atomic V adsorbed on the Si-terminated surface of (10$\bar{1}$1)-oriented C40 VSi$_2$, surface atoms displaced to the lowest-energy structure found in the as-cut cell | RPBE (remark: the same calculation in r2SCAN missed its lab check on pure metals' adatoms; its lowest form is V on Si's site plus Si adatom; a lower path may exist; uses lower magnetic states in which it wasn't relaxed; this form of the face wouldn't be stable in equilibrium) | E$_{saddle}$ (⊥ [010], relative to the unreconstructed defect) 1.27 eV
KCu$_4$Se$_3$ (P4/mmm), r2SCAN-relaxed structure | r2SCAN+SOC + Boltzmann transport with a constant mean free path (remark: the same calculation in r2SCAN missed its lab check; so anisotropic that a polycrystal's value can lie far from the mean) | ordinary low-field Hall coefficient R$_H$ for B ∥ a at 295 K (negative for electrons) 12.4 ×10⁻¹⁰ m³/C | ordinary Hall resistivity per unit field ρ$_H$/B at 295 K for weak B along c (negative for electron-like conduction) 5.97 ×10⁻¹⁰ m³/C | ordinary ⟨R$_H$⟩ (295 K, B → 0, orientation average) 10.3 ×10⁻¹⁰ m³/C
aqueous Si-Ge scission with HCl as the etching species (SiH$_2$(GeH$_3$)-GeH$_3$ cluster for SiGe), 3 additional explicit water molecules, 1 M preassociated etchant, direct pathway without adduct formation | ωB97M-V/C-PCM//B3LYP-D4 (remark: this method missed its lab check; no saddle was found, so a constrained structure stands in for it) | Gibbs energy at 25 °C of transition state 1 (Si–Cl formation with Si–Ge scission) with respect to the infinitely separated reactants 117.9 kJ/mol
layer of (100)-oriented o-Hf$_{0.5}$Zr$_{0.5}$O$_2$ with an amorphous Al$_2$O$_3$ underlayer, Al atom (bonded to 6 O at 1.92 to 2.01 Å; 1.0 Å into the amorphous Al2O3 from the interface) in a stack | r2SCAN ΔSCF on HSE06 geometries (remark: atoms' shifts narrowly missed their lab check; one small model of the interface; the alloy is an ordered stand-in; the frozen core made Al's shifts 12% off in test molecules) | core-level shift (CLS) of Al 2p from its mean binding energy at interior sites of the amorphous Al$_2$O$_3$ 0.25 eV